DFT results

We ran RPBE on the bcc Mo(110) / 3.6 Si atoms per nm² / bcc Mo(110) junction (listed from the bottom up, close-packed rows parallel) (remark: the same calculation in r2SCAN missed its lab check; an idealized interface; the parted faces rebuild) and found that its W$_{sep}$ at the weakest cut is 4.71 J/m².
When the Σ85 (760)[001] symmetric tilt grain boundary in fcc Cu is calculated with PBEsol (remark: not checked against measurements; a lower structure may exist; may depend on the cell's size), the W$_{sep}$ is 3.50 J/m².
When Ru (hcp) bicrystal with a (11$\bar{2}$8) symmetric tilt boundary, rotation axis [1$\bar{1}$00] is calculated with PBEsol (remark: not checked against measurements), the W$_{sep}$ is 4.87 J/m².
When the Σ19 (532)[-111] symmetric tilt grain boundary in diamond-cubic Si is calculated with r²SCAN (remark: not checked against measurements), the W$_{sep}$ is 2.46 J/m².
We ran r²SCAN on the Σ11 (110)/(-7 -7 12)[1-10] asymmetric tilt grain boundary in bcc W (remark: not checked against measurements) and found that its W$_{sep}$ is 4.57 J/m².
We ran PBEsol on Zr (hcp) bicrystal with a (11$\bar{2}$8) symmetric tilt boundary, rotation axis [1$\bar{1}$00] (remark: not checked against measurements; the work of separation may be too high; may not be converged; may depend on the cell's size; the boundary is a wide layer) and found that its W$_{sep}$ is 3.28 J/m².
When the (323) TB in C11b WSi$_2$ is calculated with PBEsol (remark: not checked against measurements), the W$_{sep}$ is 3.90 J/m².
We ran RPBE on the Σ13 (431)[-111] symmetric tilt grain boundary in CsCl-type NiAl (remark: not checked against measurements) and found that its W$_{sep}$ is 2.23 J/m².
When the Σ3 (11-1)/(-1-15)[1-10] asymmetric tilt grain boundary in bcc Ta is calculated with PBEsol (remark: not checked against measurements), the W$_{sep}$ is 5.35 J/m².
We ran r²SCAN on the Σ53 (950)[001] symmetric tilt grain boundary in fcc Al (remark: not checked against measurements) and found that its W$_{sep}$ is 1.64 J/m².